First-principles data

Crystal & Functional & Remark & Result \\
\hline
the gas-phase addition WOCl4 + BH3 → WH(BH2O)Cl4 & PBE0-D3(BJ)//ωB97X-D3(BJ) & not checked against measurements; a species has a lower, rearranged form & reaction enthalpy at 298 K -35.5 kJ/mol \\
gas-phase reaction cyclo[C(CH2CH3)CH2CH2CH2CH] → cyclo[C(CH2CH3)CHCH2CHCH] + H2 & ωB97M-V//PBE0-D3(BJ) & not checked against measurements & reaction enthalpy at 298 K 106.0 kJ/mol \\
the gas-phase reaction SiBr3CH3 → SiBr3 + CH3 & r²SCAN+rVV10//PBE0-D3(BJ) & not checked against measurements & reaction enthalpy at 298 K 346.0 kJ/mol \\
the gas-phase ligand exchange TiF4 + Al(N(CH3)2)3 → Ti(N(CH3)2)F3 + Al(N(CH3)2)2F & ωB97M-V//ωB97X-D3(BJ) & not checked against measurements & reaction enthalpy at 298 K -31.0 kJ/mol; Gibbs energy of reaction at 100 °C and 1 bar -46.8 kJ/mol; Gibbs energy of reaction at 200 °C and 1 bar -50.8 kJ/mol; Gibbs energy of reaction at 300 °C and 1 bar -54.8 kJ/mol; Gibbs energy of reaction at 400 °C and 1 bar -58.7 kJ/mol \\
gas-phase reaction Al(N(CH3)2)2Cp → Al(N(CH3)2)2 + Cp & rev-vdW-DF2//PBE0-D3(BJ) & not checked against measurements & reaction enthalpy at 298 K 292.7 kJ/mol \\
gas-phase reaction Ni(EtCp)2 → Ni(cyclo[C(CH2)CHCHCHCH])(EtCp) + CH3 & RPBE//PBE0-D3(BJ) & not checked against measurements & reaction enthalpy at 298 K 212.2 kJ/mol \\
gas-phase reaction P(OiPr)3 → PH(OiPr)2 + Me2CO & PBE0-D3(BJ) & not checked against measurements & reaction enthalpy at 298 K 122.8 kJ/mol; reaction entropy at 298 K and 1 bar 195 J/(mol K) \\
gas-phase reaction cyclo[CH(SiI3)CHCHCHCH] → Cp + SiI3 & PBE0-D3(BJ) & not checked against measurements & reaction enthalpy at 298 K 268.7 kJ/mol; reaction entropy at 298 K and 1 bar 199 J/(mol K) \\